Crystal & System & Theory & Remark & Result \\
\hline
AlSb & substitutional Te on the Sb site, q = +1, defect density 1×10²⁰ cm⁻³, without phonon-carrier scattering & r²SCAN + T-matrix and Boltzmann transport & this method missed its lab check on dopants that give free carriers; the defect's scattering is probably a little low & lattice thermal conductivity κ$_L$ at 300 K for a boundary mean free path of 20 nm 5.74 W/m-K; lattice thermal conductivity κ$_L$ at 300 K for a boundary mean free path of 100 nm 16.0 W/m-K; lattice thermal conductivity κ$_L$ at 300 K for a boundary mean free path of 1000 nm 36.6 W/m-K \\
an intermediate of the gas-phase protolysis MoO2I2 + N2H4 → MoO2(NH2NH)I + HI & singlet, whose only reacting bonds are the old H-N and the new Mo-N & PBE0-D3(BJ)//ωB97X-D3(BJ) & not checked against measurements & ΔH(298 K) relative to separated reactants -13.0 kJ/mol \\
N solute atom at the [0001]-tilt Σ7 (21$\bar{3}$0) symmetric GB in hexagonal close-packed Ru & minimum-energy interstitial configuration, one solute per 0.61 nm² & r2SCAN meta-GGA & this method missed its lab check & energy of the segregated solute minus that of the solute on an interstitial site in bulk Ru -1.74 eV \\
half-monolayer (2×1) phase of O in triply coordinated sites on Mo(110) & C atom (in C2H5; bonded to 3 H and C) of reacted ZnEt2 (split into C2H5Zn (on Mo) and C2H5 (on Mo)), coverage = 0.89/nm2 & PBEsol ΔSCF on r²SCAN+rVV10 geometries & not checked against measurements; other products may be lower & shift in carbon 1s binding energy from that of C bonded to 3 H and C in diethylzinc (DEZ) vapor, once the pre-adsorption surface work function is added -1.13 eV \\